Computed values

1. Ga-Zn-O in the amorphous phase (Ga:Zn at. ratio 5:1), O atom (neighbours Ga at 1.84 Å (which has 4 O), Ga at 1.86 Å (3 O), Ga at 1.94 Å (5 O); 3.21 Å from the defect) at an O vacancy holding one H (charge 0; as H on metal; the missing O was bonded to 3 Ga; nearest metals Ga at 1.6 Å, Ga at 1.8 Å, Ga at 2.0 Å, Ga at 3.5 Å and Ga at 3.5 Å): LAK on r²SCAN geometries (remark: a learned potential made the glass; the structure isn't a minimum in HSE06; this form is never the stable one in HSE06) s contribution to the local spin moment in the PAW sphere 0.005 electrons, p-orbital spin population in the atom's PAW sphere 0.070 electrons
2. a-In–Ga–Zn–O with cation ratio In:Ga:Zn = 1:1:2, In atom (neighbours O at 2.02, 2.03, 2.09 and 2.13 Å; nearest metal Zn at 3.19 Å; 5.48 Å from the defect) at an O vacancy holding one H (charge 0; as H on metal; the missing O was bonded to 1 Ga and 3 Zn; nearest metals Zn at 1.8 Å, Ga at 1.8 Å, Zn at 2.9 Å, Zn at 3.4 Å and Zn at 3.4 Å): r²SCAN (remark: a learned potential made the glass; this form is never the stable one in HSE06) s contribution to the local spin moment in the PAW sphere 0.001 electrons, p-orbital spin population in the atom's PAW sphere 0.001 electrons, d contribution to the atomic spin moment inside the PAW sphere 0.000 electrons
3. a-In–Ga–Zn–O with cation ratio In:Ga:Zn = 1:3:6, In atom (neighbours O at 2.07, 2.16, 2.29 and 2.63 Å; nearest metal Zn at 3.20 Å; 2.04 Å from the defect) with the most spin in its sphere at an O vacancy (charge +1; the missing O was bonded to 1 In and 2 Zn; nearest metals In at 2.0 Å, Zn at 2.5 Å, Zn at 2.9 Å, Zn at 2.9 Å and Zn at 3.0 Å): r²SCAN (remark: a learned potential made the glass; it may ionize in a larger cell; this form is never the stable one in HSE06) s contribution to the local spin moment in the PAW sphere 0.182 electrons, p-orbital spin population in the atom's PAW sphere 0.076 electrons, d contribution to the atomic spin moment inside the PAW sphere -0.003 electrons
4. amorphous In-Ga-Zn oxide (In:Ga:Zn = 1:3:2), Zn atom (neighbours O at 1.99, 1.99, 1.99 and 2.01 Å; nearest metal Zn at 2.86 Å; 3.8 Å from the defect) at an O vacancy (charge +1; the missing O was bonded to 2 Ga and 1 Zn; nearest metals Ga at 1.6 Å, Ga at 1.9 Å, Zn at 2.1 Å, Zn at 3.8 Å and Ga at 3.8 Å): r²SCAN (remark: a learned potential made the glass; this form is never the stable one in HSE06) s contribution to the local spin moment in the PAW sphere 0.004 electrons, p-orbital spin population in the atom's PAW sphere 0.005 electrons, d contribution to the atomic spin moment inside the PAW sphere 0.003 electrons
5. low-density a-InGaZnO4 model with ρ = 4.75 g·cm⁻³, In atom (neighbours O at 2.08, 2.15, 2.17, 2.35 and 2.46 Å; nearest metal Ga at 2.96 Å; 2.09 Å from the defect) with the most spin in its sphere at an O vacancy (charge +1; the missing O was bonded to 2 In, 1 Ga and 1 Zn; nearest metals Ga at 2.1 Å, In at 2.1 Å, Zn at 2.6 Å, In at 2.6 Å and Zn at 3.5 Å): r²SCAN (remark: a learned potential made the glass; this form is never the stable one in HSE06) s contribution to the local spin moment in the PAW sphere 0.064 electrons, p-orbital spin population in the atom's PAW sphere 0.033 electrons, d contribution to the atomic spin moment inside the PAW sphere 0.008 electrons
6. Ga2O3 (amorphous), Ga atom (neighbours O at 1.87, 1.88, 1.91 and 2.05 Å; nearest metal Ga at 2.75 Å; 1.94 Å from the defect) at an O vacancy holding one H (charge 0; as H on metal; the missing O was bonded to 3 Ga; nearest metals Ga at 1.8 Å, Ga at 1.9 Å, Ga at 2.1 Å, Ga at 3.1 Å and Ga at 3.3 Å): r²SCAN (remark: a learned potential made the glass; this form is never the stable one in HSE06) s contribution to the local spin moment in the PAW sphere 0.044 electrons, p-orbital spin population in the atom's PAW sphere 0.045 electrons, d contribution to the atomic spin moment inside the PAW sphere 0.009 electrons
7. a-In–Ga–Zn–O with cation ratio In:Ga:Zn = 2:1:2, Ga atom (neighbours O at 1.83, 1.90 and 1.91 Å; nearest metal Zn at 2.86 Å; 1.88 Å from the defect) with the most spin in its sphere at an O vacancy (charge +1; the missing O was bonded to 1 In and 2 Ga; nearest metals Ga at 1.7 Å, Ga at 1.9 Å, In at 2.6 Å, Ga at 3.1 Å and Zn at 3.4 Å): LAK on r²SCAN geometries (remark: a learned potential made the glass; this form is never the stable one in HSE06) s contribution to the local spin moment in the PAW sphere 0.058 electrons, p-orbital spin population in the atom's PAW sphere 0.079 electrons, d contribution to the atomic spin moment inside the PAW sphere 0.012 electrons
8. a-In–Ga–Zn–O with cation ratio In:Ga:Zn = 1:2:1, O atom (neighbours Ga at 1.87 Å (which has 4 O), Ga at 2.03 Å (6 O), Zn at 2.11 Å (4 O), In at 2.28 Å (4 O); 4.24 Å from the defect) at an O vacancy holding one H (charge 0; as H on metal; the missing O was bonded to 1 In and 2 Ga; nearest metals Ga at 1.9 Å, In at 2.6 Å, Ga at 2.7 Å, In at 3.0 Å and In at 3.6 Å): LAK on r²SCAN geometries (remark: a learned potential made the glass; this form is never the stable one in HSE06) s contribution to the local spin moment in the PAW sphere 0.007 electrons, p-orbital spin population in the atom's PAW sphere 0.067 electrons